Simulation summary

Task: estimate the r²SCAN result for Ir₃Ga₂Al (#123).
Answer: bulk resistivity times mean free path along the axis where the product is largest 22.1 ×10⁻¹⁶ Ω m²

Q: What does r²SCAN give for ErPtGe (Pnma)?
A: The bulk resistivity times mean free path along the axis where the product is largest is 26.5 ×10⁻¹⁶ Ω m².

Q: What does r²SCAN give for LaAg₂Sn (#194)?
A: The bulk resistivity times mean free path along the axis where the product is largest is 18.6 ×10⁻¹⁶ Ω m².

Q: What does r2SCAN+rVV10 give for La₅Sn₂Bi₂ (#64)?
A: The bulk resistivity times mean free path along the axis where the product is largest is 71.7 ×10⁻¹⁶ Ω m² and the current spin polarization is 43 %.